Simulation summary

LAK on r2SCAN geometries run on non-crystalline In-Ga oxide of metal composition In:Ga = 1:2, O atom (neighbours Ga at 2.07 Å (which has 5 O), In at 2.19 Å (5 O), In at 2.24 Å (6 O), In at 2.57 Å (6 O); 1.59 Å from the defect) at an O vacancy (charge +1; the missing O was bonded to 1 In and 2 Ga; nearest metals Ga at 1.7 Å, In at 1.9 Å, Ga at 2.3 Å, In at 2.7 Å and Ga at 3.5 Å) (remark: not checked against measurements; a learned potential made the glass; this form is never the stable one in HSE06) finished: ¹⁷O isotropic hyperfine coupling constant = -109 MHz, smallest-magnitude principal value of the ¹⁷O hyperfine tensor = -96.0 MHz, principal ¹⁷O hyperfine coupling constant of intermediate magnitude = -97.0 MHz, largest-magnitude principal value of the ¹⁷O hyperfine tensor = -133 MHz
HSE06 on r2SCAN geometries run on amorphous mixed oxide of indium, gallium and zinc in the atomic proportions 1:3:6, O atom (neighbours Zn at 1.88 Å (which has 3 O), Zn at 1.89 Å (4 O), In at 2.04 Å (5 O); 2.84 Å from the defect) at an O vacancy (charge +1; the missing O was bonded to 4 Zn; nearest metals Zn at 1.8 Å, Zn at 2.1 Å, Zn at 2.7 Å, Zn at 2.8 Å and Ga at 3.5 Å) (remark: not checked against measurements; a learned potential made the glass; this form is never the stable one in HSE06) finished: ¹⁷O isotropic hyperfine coupling constant = -45.0 MHz, smallest-magnitude principal value of the ¹⁷O hyperfine tensor = -38.4 MHz, principal ¹⁷O hyperfine coupling constant of intermediate magnitude = -39.0 MHz, largest-magnitude principal value of the ¹⁷O hyperfine tensor = -57.6 MHz
HSE06 on r2SCAN geometries run on amorphous In-Ga-Zn oxide (In:Ga:Zn = 3:1:2), O atom (neighbours Ga at 1.84 Å (which has 4 O), Zn at 2.04 Å (5 O), In at 2.15 Å (6 O), In at 2.39 Å (5 O); 2.96 Å from the defect) at an O vacancy (charge +1; the missing O was bonded to 3 In; nearest metals In at 2.0 Å, In at 2.0 Å, In at 2.2 Å, Ga at 3.5 Å and Zn at 3.7 Å) (remark: not checked against measurements; a learned potential made the glass; this form is never the stable one in HSE06) finished: ¹⁷O isotropic hyperfine coupling constant = -42.0 MHz, smallest-magnitude principal value of the ¹⁷O hyperfine tensor = -34.0 MHz, principal ¹⁷O hyperfine coupling constant of intermediate magnitude = -34.2 MHz, largest-magnitude principal value of the ¹⁷O hyperfine tensor = -57.9 MHz
HSE06 on r2SCAN geometries run on underdense amorphous InGaZnO4 of density 5.24 g/cm³, O atom (neighbours Zn at 1.97 Å (which has 4 O), Zn at 1.98 Å (4 O), In at 2.15 Å (5 O), In at 2.22 Å (6 O); 2.53 Å from the defect) at an O vacancy (charge +1; the missing O was bonded to 2 In and 1 Zn; nearest metals In at 2.0 Å, In at 2.0 Å, Zn at 2.2 Å, Zn at 3.1 Å and Ga at 3.1 Å) (remark: not checked against measurements; a learned potential made the glass; this form is never the stable one in HSE06) finished: ¹⁷O isotropic hyperfine coupling constant = -68.6 MHz, smallest-magnitude principal value of the ¹⁷O hyperfine tensor = -57.1 MHz, principal ¹⁷O hyperfine coupling constant of intermediate magnitude = -57.2 MHz, largest-magnitude principal value of the ¹⁷O hyperfine tensor = -91.6 MHz
HSE06 on r2SCAN geometries run on amorphous In-Ga-Zn oxide (In:Ga:Zn = 2:3:1), O atom (neighbours Ga at 1.80 Å (which has 4 O), Ga at 1.98 Å (5 O), In at 2.16 Å (4 O); 3.56 Å from the defect) at an O vacancy (charge +1; the missing O was bonded to 1 In, 1 Ga and 1 Zn; nearest metals Ga at 1.7 Å, Zn at 2.0 Å, In at 2.1 Å, In at 3.2 Å and Zn at 3.5 Å) (remark: not checked against measurements; a learned potential made the glass; this form is never the stable one in HSE06) finished: ¹⁷O isotropic hyperfine coupling constant = -32.7 MHz, smallest-magnitude principal value of the ¹⁷O hyperfine tensor = -23.1 MHz, principal ¹⁷O hyperfine coupling constant of intermediate magnitude = -23.2 MHz, largest-magnitude principal value of the ¹⁷O hyperfine tensor = -51.9 MHz
HSE06 on r2SCAN geometries run on amorphous mixed oxide of indium, gallium and zinc in the atomic proportions 2:1:3, O atom (neighbours Zn at 1.92 Å (which has 4 O), Zn at 1.93 Å (4 O), Zn at 1.94 Å (3 O), Zn at 2.11 Å (5 O); 5.51 Å from the defect) at an O vacancy (charge +1; the missing O was bonded to 3 In and 1 Zn; nearest metals In at 2.3 Å, In at 2.4 Å, Zn at 2.5 Å, In at 2.8 Å and Ga at 3.0 Å) (remark: not checked against measurements; a learned potential made the glass; this form is never the stable one in HSE06) finished: ¹⁷O isotropic hyperfine coupling constant = -35.7 MHz, smallest-magnitude principal value of the ¹⁷O hyperfine tensor = -25.5 MHz, principal ¹⁷O hyperfine coupling constant of intermediate magnitude = -25.7 MHz, largest-magnitude principal value of the ¹⁷O hyperfine tensor = -56.0 MHz
LAK on r2SCAN geometries run on amorphous In-Ga-Zn oxide (In:Ga:Zn = 5:1:6), O atom (neighbours Zn at 1.89 Å (which has 3 O), Zn at 2.03 Å (4 O), Zn at 2.05 Å (4 O), In at 2.08 Å (5 O); 3.24 Å from the defect) at an O vacancy (charge +1; the missing O was bonded to 1 In, 1 Ga and 2 Zn; nearest metals Zn at 1.8 Å, Zn at 1.8 Å, In at 2.6 Å, Ga at 2.9 Å and Zn at 3.5 Å) (remark: not checked against measurements; a learned potential made the glass; it may ionize in a larger cell; this form is never the stable one in HSE06) finished: ¹⁷O isotropic hyperfine coupling constant = -38.9 MHz, smallest-magnitude principal value of the ¹⁷O hyperfine tensor = -33.3 MHz, principal ¹⁷O hyperfine coupling constant of intermediate magnitude = -33.4 MHz, largest-magnitude principal value of the ¹⁷O hyperfine tensor = -50.2 MHz
HSE06 on r2SCAN geometries run on non-crystalline Ga-Zn oxide of metal composition Ga:Zn = 2:1, O atom (neighbours Ga at 1.88 Å (which has 3 O), Ga at 1.89 Å (4 O), Zn at 2.09 Å (4 O); 3.22 Å from the defect) at an O vacancy (charge +1; the missing O was bonded to 2 Ga and 1 Zn; nearest metals Ga at 1.9 Å, Zn at 2.3 Å, Ga at 2.4 Å, Ga at 2.9 Å and Ga at 3.3 Å) (remark: not checked against measurements; a learned potential made the glass; this form is never the stable one in HSE06) finished: ¹⁷O isotropic hyperfine coupling constant = -29.0 MHz, smallest-magnitude principal value of the ¹⁷O hyperfine tensor = -17.9 MHz, principal ¹⁷O hyperfine coupling constant of intermediate magnitude = -18.5 MHz, largest-magnitude principal value of the ¹⁷O hyperfine tensor = -50.6 MHz
r2SCAN run on amorphous In-Ga-Zn oxide (In:Ga:Zn = 1:2:1), O atom (neighbours Ga at 1.87 Å (which has 4 O), Ga at 2.03 Å (6 O), Zn at 2.11 Å (4 O), In at 2.28 Å (4 O); 4.24 Å from the defect) at an O vacancy holding one H (charge 0; as H on metal; the missing O was bonded to 1 In and 2 Ga; nearest metals Ga at 1.9 Å, In at 2.6 Å, Ga at 2.7 Å, In at 3.0 Å and In at 3.6 Å) (remark: not checked against measurements; a learned potential made the glass; this form is never the stable one in HSE06) finished: ¹⁷O isotropic hyperfine coupling constant = -59.5 MHz, smallest-magnitude principal value of the ¹⁷O hyperfine tensor = -47.0 MHz, principal ¹⁷O hyperfine coupling constant of intermediate magnitude = -47.1 MHz, largest-magnitude principal value of the ¹⁷O hyperfine tensor = -84.2 MHz
HSE06 on r2SCAN geometries run on amorphous mixed oxide of indium, gallium and zinc in the atomic proportions 4:1:1, O atom (neighbours Ga at 1.83 Å (which has 4 O), In at 2.10 Å (3 O), In at 2.32 Å (5 O); 3.21 Å from the defect) at an O vacancy (charge +1; the missing O was bonded to 2 In and 1 Ga; nearest metals In at 1.5 Å, Ga at 2.6 Å, In at 2.7 Å, Zn at 3.2 Å and In at 4.7 Å) (remark: not checked against measurements; a learned potential made the glass; this form is never the stable one in HSE06) finished: ¹⁷O isotropic hyperfine coupling constant = -41.7 MHz, smallest-magnitude principal value of the ¹⁷O hyperfine tensor = -30.5 MHz, principal ¹⁷O hyperfine coupling constant of intermediate magnitude = -30.6 MHz, largest-magnitude principal value of the ¹⁷O hyperfine tensor = -63.9 MHz
LAK on r2SCAN geometries run on amorphous Ga2O3, O atom (neighbours Ga at 1.88 Å (which has 5 O), Ga at 1.90 Å (5 O), Ga at 1.95 Å (5 O); H at 2.21 Å; 2.21 Å from the defect) at interstitial H (charge 0; as H on metal; nearest metals Ga at 1.8 Å, Ga at 2.5 Å, Ga at 2.5 Å, Ga at 2.8 Å and Ga at 3.0 Å) (remark: a learned potential made the glass; this form is never the stable one in HSE06) finished: ¹⁷O isotropic hyperfine coupling constant = -49.7 MHz, smallest-magnitude principal value of the ¹⁷O hyperfine tensor = -38.1 MHz, principal ¹⁷O hyperfine coupling constant of intermediate magnitude = -38.3 MHz, largest-magnitude principal value of the ¹⁷O hyperfine tensor = -72.8 MHz
HSE06 on r2SCAN geometries run on amorphous mixed oxide of indium, gallium and zinc in the atomic proportions 1:1:2, O atom (neighbours Zn at 1.88 Å (which has 3 O), Zn at 1.90 Å (4 O), In at 2.07 Å (5 O); H at 2.27 Å; 2.27 Å from the defect) at an O vacancy holding two H (charge +1; as two H on metals; the missing O was bonded to 1 In and 3 Zn; nearest metals Zn at 1.8 Å, Zn at 2.1 Å, In at 2.1 Å, Zn at 2.6 Å and Zn at 3.5 Å) (remark: a learned potential made the glass; this form is never the stable one in HSE06) finished: ¹⁷O isotropic hyperfine coupling constant = -14.3 MHz, smallest-magnitude principal value of the ¹⁷O hyperfine tensor = 1.6 MHz, principal ¹⁷O hyperfine coupling constant of intermediate magnitude = 1.8 MHz, largest-magnitude principal value of the ¹⁷O hyperfine tensor = -46.3 MHz
r2SCAN run on non-crystalline Ga-Zn oxide of metal composition Ga:Zn = 5:1, O atom (neighbours Ga at 1.89 Å (which has 5 O), Ga at 1.91 Å (3 O), Ga at 2.02 Å (5 O), Zn at 2.39 Å (5 O); 2.32 Å from the defect) at an O vacancy (charge +1; the missing O was bonded to 3 Ga; nearest metals Ga at 1.6 Å, Ga at 2.7 Å, Ga at 2.8 Å, Ga at 3.1 Å and Ga at 3.4 Å) (remark: not checked against measurements; a learned potential made the glass; this form is never the stable one in HSE06) finished: ¹⁷O isotropic hyperfine coupling constant = -67.3 MHz, smallest-magnitude principal value of the ¹⁷O hyperfine tensor = -56.8 MHz, principal ¹⁷O hyperfine coupling constant of intermediate magnitude = -57.5 MHz, largest-magnitude principal value of the ¹⁷O hyperfine tensor = -87.7 MHz
r2SCAN run on amorphous In-Ga-Zn oxide (In:Ga:Zn = 2:1:2), O atom (neighbours Ga at 1.85 Å (which has 3 O), In at 2.09 Å (4 O), In at 2.10 Å (6 O); 2.98 Å from the defect) at an O vacancy (charge +1; the missing O was bonded to 1 In, 1 Ga and 1 Zn; nearest metals Ga at 1.9 Å, Zn at 2.1 Å, Zn at 2.6 Å, In at 3.0 Å and Ga at 3.7 Å) (remark: not checked against measurements; a learned potential made the glass; this form is never the stable one in HSE06) finished: ¹⁷O isotropic hyperfine coupling constant = -61.1 MHz, smallest-magnitude principal value of the ¹⁷O hyperfine tensor = -49.4 MHz, principal ¹⁷O hyperfine coupling constant of intermediate magnitude = -50.2 MHz, largest-magnitude principal value of the ¹⁷O hyperfine tensor = -83.7 MHz
r2SCAN run on non-crystalline In-Zn oxide of metal composition In:Zn = 1:2, O atom (neighbours Zn at 2.02 Å (which has 4 O), In at 2.09 Å (6 O), In at 2.11 Å (4 O), Zn at 2.15 Å (5 O); 2.71 Å from the defect) at an O vacancy (charge +1; the missing O was bonded to 4 In; nearest metals In at 1.9 Å, In at 2.1 Å, In at 2.5 Å, Zn at 2.9 Å and In at 2.9 Å) (remark: not checked against measurements; a learned potential made the glass; it may ionize in a larger cell; this form is never the stable one in HSE06) finished: ¹⁷O isotropic hyperfine coupling constant = -58.6 MHz, smallest-magnitude principal value of the ¹⁷O hyperfine tensor = -48.9 MHz, principal ¹⁷O hyperfine coupling constant of intermediate magnitude = -49.1 MHz, largest-magnitude principal value of the ¹⁷O hyperfine tensor = -77.8 MHz
HSE06 on r2SCAN geometries run on amorphous Ga-Zn oxide (Ga:Zn = 1:5), O atom (neighbours Zn at 1.88 Å (which has 2 O), Zn at 2.01 Å (3 O), Ga at 2.05 Å (5 O), Zn at 2.23 Å (4 O); 2.55 Å from the defect) at an O vacancy holding one H (charge 0; as H on metal; the missing O was bonded to 4 Zn; nearest metals Zn at 1.8 Å, Zn at 1.8 Å, Zn at 2.2 Å, Zn at 2.7 Å and Zn at 3.3 Å) (remark: not checked against measurements; a learned potential made the glass; it may ionize in a larger cell; this form is never the stable one in HSE06) finished: ¹⁷O isotropic hyperfine coupling constant = -60.7 MHz, smallest-magnitude principal value of the ¹⁷O hyperfine tensor = -49.3 MHz, principal ¹⁷O hyperfine coupling constant of intermediate magnitude = -49.6 MHz, largest-magnitude principal value of the ¹⁷O hyperfine tensor = -83.2 MHz